Computed values

- SbAsP₆ (space group Pm): DFT-LDA theoretical band gap 0.00 eV